Simulation summary

Within r²SCAN+rVV10, the (110) surface of Al2BiP in I-42d is found to have an ionization potential of 5.13 eV.
Within DFT-r2SCAN, Mo$_{4}$Lu$_{2}$O$_{15}$ (100) in P2$_{1}$/c, no. 14 is found to have an ionization potential of 8.50 eV.
GaTmO$_{3}$ (11$\bar{2}$0) in P6$_{3}$cm, no. 185 was studied in DFT-r2SCAN (remark: 4f levels left out), where its ionization potential equals 6.29 eV.
Within r²SCAN+rVV10, VYO$_{4}$ (100) in I4$_{1}$/amd, no. 141 is found to have an ionization potential of 7.58 eV.
The (0001) surface of ilmenite CdTiO3 in R-3 was studied in r²SCAN+rVV10, where its ionization potential equals 5.87 eV.
ilmenite-type TiZnO$_{3}$ (0001) in R$\bar{3}$, no. 148 was studied in r²SCAN+rVV10, where its ionization potential equals 6.62 eV.
Within DFT-r2SCAN, Bi$_{3}$Ba$_{5}$O (100) in I4/mcm, no. 140 is found to have an ionization potential of 2.22 eV.
Within r²SCAN+rVV10, the (001) surface of KAg3Te2 in C2/m is found to have an ionization potential of 3.00 eV.
Within r²SCAN+rVV10, Ta$_{2}$InBiO$_{8}$ (100) in P2/c, no. 13 is found to have an ionization potential of 4.54 eV.
Within DFT-r2SCAN, 14H-SiC (11$\bar{2}$0) is found to have an ionization potential of 5.56 eV. As measured, SiC (cubic, F-43m) has an ionisation energy of 7 eV (photoemission threshold).
InSe (110) in I4/mmm, no. 139 was studied in r²SCAN+rVV10, where its ionization potential equals 4.87 eV.
Within DFT-r2SCAN, the (110) surface of Cs2PbO3 in Cmcm is found to have an ionization potential of 3.38 eV.
Within r²SCAN+rVV10, the (101) surface of Ag2Se in P212121 is found to have an ionization potential of 5.43 eV.
The (01-12) surface of AlAsO4 in P3121 was studied in DFT-r2SCAN, where its ionization potential equals 8.16 eV.
Within r²SCAN+U, InMnLaO$_{5}$ (201) in Pbam, no. 55 is found to have an ionization potential of 5.36 eV.
VMgLiO$_{4}$ (010) in Cmcm, no. 63 was studied in DFT (LDA), where its ionization potential equals 8.01 eV.
Within r²SCAN+rVV10, the (11-20) surface of HgCd4S5 in R3m is found to have an ionization potential of 6.08 eV.
Within DFT-r2SCAN, defect chalcopyrite Al$_{2}$CdTe$_{4}$ (100) is found to have an ionization potential of 5.59 eV.
Within DFT-r2SCAN, InNaTe$_{2}$ (110) in I4/mcm, no. 140 is found to have an ionization potential of 4.34 eV.
Within DFT-r2SCAN, V$_{2}$EuK$_{3}$O$_{8}$ (100) in P2$_{1}$/m, no. 11 is found to have an ionization potential of 4.79 eV.
GaZnAgSe$_{3}$ (310) in C222$_{1}$, no. 20 was studied in DFT-r2SCAN, where its ionization potential equals 5.83 eV.
Within DFT-r2SCAN, TaTlTeO$_{6}$ (0001) in P312, no. 149 is found to have an ionization potential of 6.27 eV.
Ag$_{2}$SiSe$_{3}$ (001) in P2$_{1}$/c, no. 14 was studied in DFT-r2SCAN, where its ionization potential equals 5.44 eV.
Rh2O3(II)-type Al$_{2}$O$_{3}$ (100) was studied in DFT-r2SCAN, where its ionization potential equals 6.34 eV.
Within r²SCAN+U, the (011) surface of Mg2Mn(PO4)2 in P21/c is found to have an ionization potential of 6.26 eV.
The (100) surface of Na2Ti6O13 in C2/m was studied in DFT-r2SCAN, where its ionization potential equals 6.78 eV.
TiGa$_{2}$O$_{5}$ (011) in Cmcm, no. 63 was studied in DFT-r2SCAN, where its ionization potential equals 7.09 eV.
Nb$_{2}$Mg$_{3}$O$_{8}$ (010) in C2/m, no. 12 was studied in DFT-r2SCAN, where its ionization potential equals 6.57 eV.
Within r²SCAN+rVV10, Cd$_{4}$RbAs$_{3}$ (10$\bar{1}$4) in R$\bar{3}$m, no. 166 is found to have an ionization potential of 3.81 eV.
Within r²SCAN+rVV10, CaSr$_{2}$Sb$_{2}$ (010) in Ibam, no. 72 is found to have an ionization potential of 3.98 eV.
Within DFT-r2SCAN, Zn$_{6}$K$_{2}$O$_{7}$ (100) in P4$_{2}$/mnm, no. 136 is found to have an ionization potential of 5.14 eV.
Within DFT-r2SCAN, AuSr$_{2}$N (001) in Cmcm, no. 63 is found to have an ionization potential of 2.91 eV.